First-principles data

Compound	Symmetry	System	Functional	Remark	Result
SiClOC(CH₃)(CHC(CH₃)(O)) on the Si-termination of CoSi₂(111)	-	-	rev-vdW-DF2	this method missed its lab check	formation energy w.r.t. CH₄(g), H₂O(g), SiH₄(g), HCl(g) and H₂(g) 2.39 eV
the reaction RuCp2* → Ru(cyclo[CCHCHCHCH])(Cp)* + H* on Ru(0001) precovered with 1.3 (Cp) per nm²	-	1.59 nm² cell	RPBE//rev-vdW-DF2	it binds differently on the clean surface	change in transition-state energy from the clean surface, with both energies relative to the gas 0.34 eV
amorphous 5:1:3 indium-gallium-zinc oxide	-	In atom (neighbours O at 2.04, 2.11, 2.18 and 2.28 Å; H at 1.84 Å; nearest metal Zn at 3.28 Å; 1.84 Å from the defect) at an O vacancy holding one H (charge +1; as H on metal; the missing O was bonded to 2 In, 1 Ga and 1 Zn; nearest metals In at 2.0 Å, In at 2.2 Å, Zn at 2.5 Å, Ga at 2.8 Å and Zn at 3.6 Å)	DFT (r2SCAN)	not checked against measurements; a learned potential made the glass; the structure isn't a minimum in HSE06; without the cell's charged background, about 0.2 eV higher per unit of positive charge; with the core hole its sign may differ	In 1s binding energy shift in the initial-state approximation, relative to the In mean in the pristine film 0.25 eV; initial-state In 1s core-level shift (CLS) from the same atom's binding energy in the pristine structure 0.38 eV
free-standing (111) slab of monoclinic (P21/c) Hf₀.₅Zr₀.₅O₂ with 3 cation layers	-	alternating Hf and Zr planes, 4 O per surface per 49 Å² cell replaced by 2 F each	one-shot HSE06 on r2SCAN+rVV10 orbitals and geometries	not checked against measurements	surface energy (mean of both faces, relative to the crystal and free HF and H2O at 0 K) -0.75 J m⁻²; energy with respect to the bulk monoclinic (P21/c) phase and isolated HF and H₂O molecules at 0 K -380.9 meV per cation; substitution energy per O replaced with 2 F, relative to the clean slab, with HF as reactant and H₂O as by-product (negative if exothermic) -1.549 eV; Δ(E_vac − E_VBM) relative to the bare film (bulk VBM, mean of the two faces) 2.64 eV
reaction HBr* → Br* + H* on Mo/N-terminated β-Mo2N(001)	-	-	RPBE//rev-vdW-DF2	not checked against measurements	reaction energy for separately adsorbed reactants and products -1.94 eV
erbium substituted for lithium at the 180° domain wall on the (11-20) plane of LiNbO₃ (space group R3c)	-	Y wall, defect charge +2, fractional position (0.25, 0.25, 0.25) in the non-polar parent's rhombohedral cell, areal density one defect per 82 Å²	LDA on r2SCAN+rVV10 geometries	not checked against measurements; uncorrected for its images' field, which can attract the wall	barrier to the wall stepping through the defect in the more favourable direction 0.086 eV; activation energy of the single wall step that crosses the defect, taken in the harder direction 0.124 eV; overall migration barrier of the domain wall past the defect in the easier direction 0.198 eV; overall migration barrier of the domain wall past the defect in the harder direction 0.202 eV
amorphous SiO₂ with 4.1 OH/nm²	-	reaction O-SiMe(OMe)2* + H2O → O-SiMe(OH)(OMe)* + MeOH (co-reactant's ligand exchange; following O-H* + SiMe(OMe)3 → O-SiMe(OMe)2* + MeOH; the grafted Si is bonded to one O of the surface), cell cross-section 1.45 nm² parallel to the surface	transition-state theory on ωB97M-V//r2SCAN+rVV10	r2SCAN+rVV10 missed its lab check on barriers; one patch of a glass that a learned potential made	log10(k/s⁻¹) from the adsorbed state at 300 °C 1.6; log10(k/s⁻¹) from the adsorbed state at 400 °C 3.0
Ni(CH3N(CH3)CH2C(CH3)O)(dmap) adsorbed on Si-terminated NiSi2(111)	-	dmap: 1-dimethylamino-2-propoxide	rev-vdW-DF2	-	nearest surface Si distance from adsorbate Ni 2.26 Å; shortest Ni(adsorbate)–Ni(surface) bond length 2.46 Å; nearest surface Si distance from adsorbate O 1.67 Å; nearest surface Si distance from adsorbate C 2.05 Å; nearest surface Si distance from adsorbate N 2.09 Å; longest C-C bond length in the adsorbate 1.54 Å
a free-standing (100) film of 6 cation layers cut from antipolar orthorhombic (Pbca) ZrO2	-	indexed on a 10.1 × 5.3 × 5.1 Å cell, bare	LDA on r2SCAN+rVV10 geometries	not checked against measurements	surface energy (mean of both faces) 1.95 J m⁻²; excess energy over the monoclinic bulk crystal (space group P21/c) 569.0 meV per cation; energy of the uncleaved crystal above the bulk monoclinic phase (space group P21/c) 26.4 meV per cation; absolute vacuum-level difference between the two surfaces 0.00 eV
SiMe3Cl adsorbed on Si(111), with one H on each top Si atom	-	not dissociated, surface concentration 0.87E14 cm-2	RPBE-D3//r2SCAN+rVV10	not checked against measurements	binding energy to the surface (negative if bound) -0.30 eV
otherwise clean Si(001)-2×1 with one As atom in the nearest like top site not bonded to the site	-	reaction H* + H* → H2(g) (recombinative desorption) at neighbouring atoms of two dimers in one row (Si-H and Si-H), cell cross-section 2.36 nm² parallel to the surface	rev-vdW-DF2//r2SCAN+rVV10	r2SCAN+rVV10 missed its lab check on barriers; a bare dimer is flat rather than buckled in some state; its electronic state is in doubt	activation energy 2.04 eV; barrier for the back reaction of the adsorbed products 0.06 eV
isolated neutral B–W diatomic system	-	lowest electronic state found, classical scattering, repulsive part of the potential, vs. center-of-mass energy	scalar-relativistic r2SCAN	not checked against measurements	cross section for momentum transfer at an energy of 100 eV 2.50 Å²; cross section for momentum transfer at an energy of 300 eV 1.47 Å²; cross section for momentum transfer at an energy of 1000 eV 0.710 Å²; cross section for momentum transfer at an energy of 3000 eV 0.324 Å²
4H-SiC	P6₃mc, #186	Ni_Si center, 4H polytype, charge 0, spin 1, on the hexagonal site of Si, about Cs symmetry, nucleus: C with 4 Si at 1.88 to 1.89 Å, 4.75 Å from the atom with the most spin	PBEsol on HSE06 geometries	-	isotropic ¹³C hyperfine coupling constant 5.72 MHz; axial component b of the carbon-13 hyperfine tensor (A∥ = a + 2b) 1.36 MHz; ∫(ρ↑ − ρ↓) dV over the atom's Voronoi cell 0.026 electrons
thermal ALD of CuAl2 on Al-terminated θ-CuAl2(001) from Cu(hfac)(vtms), then AlH(CH3)2	-	doses: 10 Pa for 2 s then 100 Pa for 10 s, with 5 s purges, hfac: hexafluoroacetylacetonate, vtms: vinyltrimethylsilane, SiC5H12	a mean-field microkinetic model on rev-vdW-DF2 (worse than guessing on published processes)	this model missed its lab check; the model has no sink for the precursor's carbon, so any that stays limits growth; some by-products' volatility is assumed; saturation is unsure, as dense layers rebuild the surface; no growth of CuAl2, with solid C favoured; that may be false, as this functional puts deposition too far uphill; the co-reactant alone keeps depositing its own metal	net growth per cycle (GPC) of Al at 100 °C 0.00 atoms/nm²; net growth per cycle (GPC) of Cu at 100 °C 0.00 atoms/nm²
amorphous HfO₂ with 6.7 F/nm²	-	reaction Hf* + 4 F* + 4 SiCl4(g) → Hf vacancy + HfCl4(g) + 4 SiFCl3(g) at a top Hf atom (originally bonded to 5 F and 1 O), simulation cell with a 1.19 nm² cross-section parallel to the surface	r2SCAN+rVV10	this method missed its lab check on which materials etch; one patch of a glass that a learned potential made; the surface is metastable, as it has a lower form	overall energy of reaction per atom etched 2.90 eV
gas-phase reaction Zr(OtBu)4 → Zr(OtBu)3 + OtBu	-	-	ωB97M-V//PBE0-D3(BJ)	not checked against measurements	BDE at 298 K 484.9 kJ/mol; ΔGr at 298 K and 1 bar 430 kJ/mol; ΔGr at 500 K and 1 bar 389 kJ/mol; ΔGr at 700 K and 1 bar 349 kJ/mol